{"formula": "Co4Ni", "sg": "Immm", "case": "(010) surface, 5.2 Å film", "xc": "HSE12s", "remark": "doubtful: it includes the strain energy of another functional's geometry", "surface formation energy [J/m^2]": 1.17}
{"formula": "In2SnBr2I2", "sg": "C2/m", "case": "(010) facet, film 10.8 angstroms in thickness", "xc": "GGA-PBEsol", "surface formation energy [J/m^2]": 0.22}
{"formula": "Ba2OsH6", "sg": "Fm-3m", "case": "(111) facet, film 18.4 angstroms in thickness", "xc": "vdW-DF2", "surface formation energy [J/m^2]": 0.52}
{"formula": "VMo4Si3", "sg": "I4/mcm", "case": "(101) facet, film 10.7 angstroms in thickness", "xc": "vdW-DF3-opt2", "remark": "doubtful: it includes the strain energy of another functional's geometry", "surface formation energy [J/m^2]": 2.71}
{"formula": "K2Pd3Se4", "sg": "Fmmm", "case": "(110) facet, film 10.9 angstroms in thickness", "xc": "HISS", "remark": "doubtful: it includes the strain energy of another functional's geometry", "surface formation energy [J/m^2]": 0.89}
{"formula": "MgHfPtZn", "sg": "F-43m", "case": "(110) facet, film 6.8 angstroms in thickness", "xc": "PET-OMAD-S (machine-learned potential)", "surface formation energy [J/m^2]": 1.42}
{"formula": "Fr2TeS2", "sg": "Cmc21", "case": "(110) surface, 6.4 Å film", "xc": "PET-MAD-S 1.6 (machine-learned potential)", "surface formation energy [J/m^2]": 0.24}
{"formula": "Hf2CoAu", "sg": "P21/m", "case": "(100) facet, film 10.0 angstroms in thickness", "xc": "GGA-PBEsol", "surface formation energy [J/m^2]": 1.88}
{"formula": "Zr8Cu", "sg": "I4/mmm", "case": "(001) surface, 4.2 Å film", "xc": "vdW-DF3-opt2", "remark": "doubtful: it includes the strain energy of another functional's geometry", "surface formation energy [J/m^2]": 1.52}
{"formula": "VTc", "sg": "Pm-3m", "case": "(110) facet, film 10.6 angstroms in thickness", "xc": "GGA-PBEsol", "surface formation energy [J/m^2]": 3.29}
{"formula": "CoAgCu2", "sg": "R3m", "case": "(11-20) facet, film 5.2 angstroms in thickness", "xc": "HSE06", "remark": "doubtful: it includes the strain energy of another functional's geometry", "surface formation energy [J/m^2]": 1.10}
{"formula": "BaCa2Mg2Sn2", "sg": "R-3m", "case": "(10-11) surface, 8.7 Å film", "xc": "HISS", "remark": "doubtful: it includes the strain energy of another functional's geometry", "surface formation energy [J/m^2]": 0.75}
{"formula": "ordered W0.1Mo0.9", "sg": "P4/mmm", "case": "(110) facet, film 8.9 angstroms in thickness", "xc": "HSE12", "remark": "doubtful: it includes the strain energy of another functional's geometry", "surface formation energy [J/m^2]": 3.47}
{"formula": "RuAl8", "sg": "I4/mmm", "case": "(110) facet, film 11.9 angstroms in thickness", "xc": "r²SCAN", "surface formation energy [J/m^2]": 1.19}
{"formula": "Ba2MgF6", "sg": "I4/mmm", "case": "(100) facet, film 8.0 angstroms in thickness", "xc": "r2SCAN+SOC", "remark": "doubtful: it includes the strain energy of another functional's geometry", "surface formation energy [J/m^2]": 0.57}
{"formula": "B20 PdAl", "case": "(110) facet, film 6.9 angstroms in thickness", "xc": "GGA-PBEsol", "surface formation energy [J/m^2]": 1.92}